DFT results

At the rev-vdW-DF2 level, the band of the Si-O stretch of OH bonded to Si (mixed with the bend of OH bonded to Si; motion of the slab's own bonds; 9 modes per cell) at the reacting site before the step O-SiMe3* + AlCl3 → O-AlCl2* + SiMe3Cl (earlier: SiMe3(NMe2) binds at O-H and loses NMe2 as HNMe2) on (101) surface of α-cristobalite SiO2 with 4.9 Q³ silanols/nm² (1.6 nm² per periodic cell) shows a bond length averaged over the stretching bonds of 1.645 Å.